Task: estimate the PBE0-D3(BJ)//ωB97X-D3(BJ) result for the gas-phase dissociative electron attachment e⁻ + CHCl2Br → CCl2Br + H⁻ (remark: not checked against measurements).
Answer: thermochemical threshold at 0 K 3.17 eV

Q: What does r²SCAN+rVV10 give for a rearranged configuration of a-Si<sub>3</sub>N<sub>4</sub> with surface NH<sub>2</sub> and NH after Cl-for-NH<sub>2</sub> substitution at 0.9 nm⁻² (simulation cell with a 1.16 nm² cross-section parallel to the surface) (remark: one patch of a glass that a learned potential made)?
A: The ⟨q<sub>Bader</sub>⟩, added Cl, CN_Si = 1 is -0.81 e and the d_Cl-Si (avg.), added Cl bound to 1 Si is 2.106 Å.

Q: What does harmonic transition-state theory on r²SCAN+rVV10//rev-vdW-DF2 give for CH<sub>3</sub>CO(ads) → CH<sub>3</sub>(ads) + CO(ads) on Rh(111) (remark: the same calculation in rev-vdW-DF2 missed its lab check on barriers; the slab's lower magnetic state isn't used)?
A: The log₁₀ of the forward rate constant k<sub>f</sub> (s⁻¹) at 200 °C is 2.1, the log₁₀ of the forward rate constant k<sub>f</sub> (s⁻¹) at 300 °C is 3.9, the log₁₀ of the forward rate constant k<sub>f</sub> (s⁻¹) at 400 °C is 5.3 and the log10 of the reverse rate constant in s⁻¹ at 300 °C, per site at unit coverages is -2.0.

Task: estimate the LAK on r²SCAN geometries result for a Ga atom (bonded to 4 O; to 5 O without the defect; 2.08 Å from the defect) at an O vacancy (charge +2; the missing O was bonded to 2 In, 1 Ga and 1 Zn; nearest metals Ga at 2.1 Å, Zn at 2.4 Å, In at 2.4 Å, In at 2.6 Å and Ga at 3.2 Å) in a-InGaZnO (In:Ga:Zn = 2:1:2) (remark: such values missed their lab check; a learned potential made the glass; the sign means little, as η is near 1).
Answer: C_Q(⁷¹Ga) -21.4 MHz

Q: What does r²SCAN+rVV10 give for the etch step (*O)3Si(CF3) + HCl(g) → (*O)2SiCl(CF3) + *OH (HCl breaking the Si-O back bond) on (101) surface of α-cristobalite SiO<sub>2</sub> with a single-silanol density of 4.9 nm⁻² (computational cell spanning 1.63 nm² in the surface plane) (remark: charges from the smooth valence density)?
A: The net charge of the gas-derived atoms at the transition state from Bader analysis is -0.03 e and the sum of the Bader charges of the atoms from the gas phase (products adsorbed) is -0.05 e.

Task: estimate the rev-vdW-DF2 result for benzaldehyde adsorbed on TiN(111), with a full layer of O in the places of the next N (coverage 1.08 per nm², intact) (remark: an idealized termination; a bond of the surface opens).
Answer: shortest bond from adsorbate O to surface Ti 1.92 Å

Task: estimate the scalar-relativistic r²SCAN result for an isolated neutral P–K atom pair (best candidate found for the electronic ground state).
Answer: energy difference ΔE between the second-lowest and lowest electronic configurations found at a separation of 0.15 Å 0.35 eV, energy difference ΔE between the second-lowest and lowest electronic configurations found at a separation of 0.2 Å 0.38 eV, energy difference ΔE between the second-lowest and lowest electronic configurations found at a separation of 0.25 Å 0.62 eV, energy difference ΔE between the second-lowest and lowest electronic configurations found at a separation of 0.3 Å 0.30 eV, energy difference ΔE between the second-lowest and lowest electronic configurations found at a separation of 0.7 Å 0.02 eV and energy difference ΔE between the second-lowest and lowest electronic configurations found at a separation of 0.9 Å 0.41 eV

Task: estimate the PBEsol ΔSCF on r²SCAN geometries result for a nearest-neighbor V<sub>N</sub>–V<sub>Ga</sub> pair in wurtzite GaN (charge -2, atom: Ga with 4 N at 1.86 to 1.99 Å, 3.1 Å from the defect) (remark: such values missed their lab check, which had only other elements).
Answer: E<sub>B</sub>(Ga 2p) − E<sub>B</sub>(Ga 2p, perfect crystal) -1.08 eV

Q: What does r²SCAN+rVV10 give for a 5-atom Ni cluster on monolayer WS2 (lowest flat-lying form)?
A: The minimum Ni–Ni distance within the cluster is 3.00 Å, the shortest interatomic distance to S in the surface is 2.06 Å, the sum of the Bader charges of the cluster atoms is 1.58 e, the sum of the Hirshfeld spin moments of the cluster atoms is 0.0 Bohr magnetons and the adhesion energy from a single-point free-cluster reference at the supported geometry (positive if bound) is 10.40 eV.

Task: estimate the r2SCAN result for interstitial O at the Σ7 (321)[-111] symmetric tilt grain boundary in bcc W (one O per 0.38 nm² of grain boundary, 0 K tensile test along the boundary normal without Poisson contraction, 60-site bicrystal, smallest width 5.5 Å, boundary separation 13 Å, strain referenced to the pristine bicrystal length, tensile positive).
Answer: normal stress σ<sub>n</sub> (ε = 0%) -7.4 GPa, normal stress σ<sub>n</sub> (ε = 3%) 6.4 GPa, normal stress σ<sub>n</sub> (ε = 6%) 17.5 GPa, normal stress σ<sub>n</sub> (ε = 9%) 25.7 GPa and normal stress σ<sub>n</sub> (ε = 10.5%) 28.4 GPa

Task: estimate the optB88-vdW//rev-vdW-DF2 result for CH<sub>3</sub>Br(ads) → CH<sub>3</sub>(ads) + Br(ads) on Si-terminated tetragonal WSi<sub>2</sub>(112) (remark: not checked against measurements).
Answer: reaction energy for separately adsorbed reactants and products -2.39 eV

Q: What does ωB97M-V//r²SCAN+rVV10 give for the reaction Si-H* + BuSH → Si-SBu* + H2 (BuSH = butanethiol) on Si(110), with one H on each top Si atom (1.25 nm² cell) (remark: r2SCAN+rVV10 missed its lab check on barriers)?
A: The barrier height measured from the adsorbed state is 2.15 eV and the TS energy relative to separated reactants is 1.68 eV.

Q: What does B2GP-PLYP-D3(BJ)//ωB97X-D3(BJ) give for dissociative ionization of gaseous MoHF<sub>5</sub> by electron impact to give rearranged MoHF<sub>4</sub>⁺, neutral F and 2 outgoing electrons (remark: not checked against measurements; lacks the spin-orbit correction)?
A: The thermochemical threshold at 0 K is 12.76 eV.

Q: What does HSE06 on r²SCAN geometries give for the undissociated screw dislocation in SiC in F-43m, No. 216 (Burgers vector 1/2⟨110⟩, line along ⟨110⟩, core structure: glide set, reconstructed with a double period, dipole array with cores 15 Å apart) (remark: this method missed its lab check)?
A: The HOMO position above bulk E<sub>v</sub>, bulk bandgap 2.23 eV is 0.28 eV and the lowest unoccupied level relative to the bulk VBM (bulk band gap 2.23 eV) is 2.23 eV.

Q: What does r2SCAN give for the 21 O atoms (those within 4 Å of the defect) at an O vacancy holding one H (charge -1; as H on metal; the missing O was bonded to 1 In, 1 Ga and 1 Zn; nearest metals In at 2.2 Å, In at 2.6 Å, Ga at 3.3 Å, Zn at 3.6 Å and Ga at 3.8 Å) in a-InGaZnO (In:Ga:Zn = 2:1:1) (remark: not checked against measurements; a learned potential made the glass; it may ionize in a larger cell; metals trap two of the electrons, and in HSE06 such forms are almost never as stable as charge +1; includes a lasting rearrangement of the glass; without the cell's charged background, about 0.2 eV higher per unit of positive charge)?
A: The mean initial-state O 1s core-level shift (CLS) in binding energy vs. the same atoms without the defect is -0.07 eV.

Task: estimate the ωB97M-V//ωB97X-D3(BJ) result for gaseous CF2BrI (name: bromodifluoroiodomethane).
Answer: weight of I-centered 5p orbitals in the vertical-ionization hole orbital 83 %, weight of Br-centered 4p orbitals in the vertical-ionization hole orbital 17 % and r.m.s. radius of the orbital that loses an electron on vertical ionisation 1.9 Å

Task: estimate the PBE0-D3(BJ)/SMD//B3LYP-D4 result for the Si-O bond-breaking step in wet etching of a silylated oxide or low-k film by aqueous HF<sub>2</sub>⁻ (cluster model Si(CH<sub>3</sub>)<sub>3</sub>-OSi(OH)<sub>3</sub>) (with 3 extra explicit water molecules and 1 M etchant, via an associative route) (remark: this method missed its lab check; in ωB97M-V/SMD it lies below a neighboring minimum, so is no barrier from that side).
Answer: G(TS1) − ΣG(isolated reactants) at 25 °C (Si–F bond formation and 2 H transfers) 91.0 kJ mol⁻¹ and free energy of the second transition state (Si–O bond breaking and hydrogen transfer) with respect to the isolated reactants at 25 °C 80.5 kJ mol⁻¹

Task: estimate the HSE06 result for N on O's site with added H near the interface of amorphous SiO2 on amorphous InGaZnO4 (model 2) (1.8 Å into the amorphous SiO2 from interface 1) (remark: one site in one model; not checked against measurements).
Answer: passivation reaction energy at the midgap Fermi level of amorphous InGaZnO<sub>4</sub>, chemical potential set by H<sub>2</sub> molecules (negative if exothermic) -2.63 eV

Task: estimate the r²SCAN+rVV10 result for C<sub>2</sub>H<sub>6</sub> adsorbed on the fluorinated m-HfO<sub>2</sub>(-111) surface with a surface F density of 18.3 nm⁻² (non-dissociative adsorption, θ = 0.76 nm⁻²) (remark: the surface is metastable, as it has a lower form).
Answer: net QTAIM charge of the adsorbate 0.03 e and shift in the local vacuum level above the surface upon adsorption -0.17 eV

Task: estimate the ωB97X-D3(BJ) result for gaseous Mo(NtBu)H2 (name: (tert-butylimido)dihydridomolybdenum).
Answer: Mo–N distance 1.685 Å, r(Mo-H) (center to ligand) 1.767 Å, H–Mo–H angle 135 degrees, θ<sub>min</sub>(H–Mo–N) 112 degrees and largest H–Mo–N bond angle 113 degrees

Task: estimate the LDA result for a (001) superlattice of rutile TiO2 and SiO2 (2 and 2 cation planes in turn, stress-free, space group P-421m, the ideal rutile cell's axes a ≤ b) (remark: not checked against measurements; functionals disagree on whether it's polar; undoped rutile TiO2 comes out much too soft).
Answer: polarization estimated from nominal ionic charges 0.0 μC/cm2

Task: estimate the r2SCAN result for a Zn atom (bonded to 4 O; 2.44 Å from the defect) at interstitial H (charge +1; as a hydroxyl; nearest metals Zn at 2.4 Å, Zn at 2.6 Å, In at 2.7 Å, Ga at 3.0 Å and In at 3.0 Å) in InGaZnO<sub>4</sub> quenched into the amorphous state at 270 K ps⁻¹ (remark: not checked against measurements; a learned potential made the glass; includes a lasting rearrangement of the glass; without the cell's charged background, about 0.2 eV higher per unit of positive charge; with the core hole its sign may differ).
Answer: ΔE<sub>B</sub>(Zn 1s, initial state) with respect to the pristine-film Zn average -0.09 eV and defect-induced initial-state shift in the Zn 1s binding energy of the same atom -0.02 eV

Q: What does DD-PBE0 on HSE06 geometries give for a nearest-neighbor H<sub>i</sub>–H<sub>i</sub> pair in α-Al<sub>2</sub>O<sub>3</sub> (charge -1, spin 1/2, about C1 symmetry, nucleus: O with 4 Al at 1.86 to 1.98 Å and 1 H at 2.04 Å, 2.04 Å from the atom with the most spin) (remark: this charge is never the stable one)?
A: The ¹⁷O isotropic hyperfine coupling constant is -39.1 MHz, the A<sub>dip</sub>(¹⁷O) (A∥ = A<sub>iso</sub> + 2A_dip) is -9.13 MHz, the eQV_zz/h at the ¹⁷O nucleus is 2.27 MHz and the N↑ − N↓ in the atom's Voronoi cell is 0.049 electrons.

Task: estimate the RPBE on rescaled rev-vdW-DF2 geometries result for inward diffusion of C at the Si-terminated PtSi(011) surface (axes b < a < c, 1.3 C atoms/nm², from its most stable site on the surface to that up to 2.37 Å deep) (remark: not checked against measurements; the saddle leads to a state with a displaced host atom).
Answer: ZPE-uncorrected overall barrier 1.29 eV